Simulation summary

bare Co(0001), surface Co atom (bonded to 9 Co, and to Si and Cl of the adsorbate; 0.2 Å above the adsorbate-free surface's top heavy atom) beside reacted Si(nPr)Cl3 (split into C3H7ClSi (on Co) and 2 × Cl (on Co)), coverage 1.19 per nm²
functional: PBEsol ΔSCF on r2SCAN+rVV10 geometries
remark: its lab check passed, but had no case like this; other products may be lower; about the mean of a spin-split line
XPS chemical shift of Co 2p3/2 from the substrate component: -0.18 eV

uncovered (111) face of CoSi2 with a terminal silicon–cobalt–silicon trilayer, surface Co atom (bonded to 5 Si, and to O of the adsorbate; 0.5 Å below the adsorbate-free surface's top heavy atom) beside reacted O3 (split into 2 × O (on Si) and O (on Co and Si)), adsorption density 0.91 nm⁻²
functional: RPBE ΔSCF on r2SCAN+rVV10 geometries
remark: its lab check passed, but had no case like this; other products may be lower
XPS chemical shift of Co 2p3/2 from the substrate component: -0.46 eV